La2Zn3Si6 in No. 63 by r2SCAN -> C_abs/V of a small sphere in water (400–700 nm) 8.3 μm²/μm³, C_abs/V of a small sphere in water (700–1350 nm) 2.9 μm²/μm³
InSn4Bi in No. 12 by r2SCAN -> C_abs/V of a small sphere in water (400–700 nm) 6.2 μm²/μm³, C_abs/V of a small sphere in water (700–1350 nm) 2.1 μm²/μm³
HfSb2 in Pnnm by r2SCAN -> C_abs/V of a small sphere in water (400–700 nm) 10 μm²/μm³, C_abs/V of a small sphere in water (700–1350 nm) 3.8 μm²/μm³
ScRu2IrC in No. 123 by r2SCAN -> C_abs/V of a small sphere in water (400–700 nm) 6.5 μm²/μm³, C_abs/V of a small sphere in water (700–1350 nm) 4.5 μm²/μm³
LaYAuGa in No. 216 by r2SCAN -> C_abs/V of a small sphere in water (400–700 nm) 20 μm²/μm³, C_abs/V of a small sphere in water (700–1350 nm) 6.1 μm²/μm³
SrAg2In2 in No. 12 by r2SCAN -> C_abs/V of a small sphere in water (400–700 nm) 25 μm²/μm³, C_abs/V of a small sphere in water (700–1350 nm) 4.0 μm²/μm³
Sr4CuFe3O12 in Im-3m by r2SCAN+U -> C_abs/V of a small sphere in water (400–700 nm) 19 μm²/μm³, C_abs/V of a small sphere in water (700–1350 nm) 20 μm²/μm³
Sr4Pd in No. 139 by r2SCAN+rVV10 -> C_abs/V of a small sphere in water (400–700 nm) 62 μm²/μm³, C_abs/V of a small sphere in water (700–1350 nm) 6.8 μm²/μm³
ScPd4Cu in No. 65 by r2SCAN -> C_abs/V of a small sphere in water (400–700 nm) 13 μm²/μm³, C_abs/V of a small sphere in water (700–1350 nm) 5.2 μm²/μm³
LuCuGa2 in No. 63 by r2SCAN -> C_abs/V of a small sphere in water (400–700 nm) 13 μm²/μm³, C_abs/V of a small sphere in water (700–1350 nm) 4.4 μm²/μm³
Ca2MgAg3Zn4 in No. 115 by r2SCAN -> C_abs/V of a small sphere in water (400–700 nm) 27 μm²/μm³, C_abs/V of a small sphere in water (700–1350 nm) 2.2 μm²/μm³
Ti2CoZn2 in No. 139 by r2SCAN -> C_abs/V of a small sphere in water (400–700 nm) 12 μm²/μm³, C_abs/V of a small sphere in water (700–1350 nm) 4.8 μm²/μm³
Sc2ZrGa in P4/mmm by r2SCAN -> C_abs/V of a small sphere in water (400–700 nm) 19 μm²/μm³, C_abs/V of a small sphere in water (700–1350 nm) 4.5 μm²/μm³
NiCu2Au in No. 123 by r2SCAN -> C_abs/V of a small sphere in water (400–700 nm) 20 μm²/μm³, C_abs/V of a small sphere in water (700–1350 nm) 4.2 μm²/μm³
Fe3Ir in No. 225 by r2SCAN -> C_abs/V of a small sphere in water (400–700 nm) 15 μm²/μm³, C_abs/V of a small sphere in water (700–1350 nm) 4.6 μm²/μm³
MgMnP in P4/nmm by r2SCAN -> C_abs/V of a small sphere in water (400–700 nm) 13 μm²/μm³, C_abs/V of a small sphere in water (700–1350 nm) 5.0 μm²/μm³